crystal; functional; remark; shortest Ru(adsorbate)–Ru(surface) bond length [Å]; shortest C–Ru bond length between adsorbate and surface [Å]; shortest H–Ru bond length between adsorbate and surface [Å]; longest Ru–C bond in the adsorbed species [Å]; d(C–H) in the adsorbate [Å]; length of the longest C-C bond within the adsorbed species [Å]
Ru(cyclo[C(CH2CH2)CHCHCHCH])(EtCp) adsorbed on Ru(10-11); rev-vdW-DF2; some starts fell apart, so it may be short-lived; 2.62; 2.16; 1.78; 2.32; 1.25; 1.53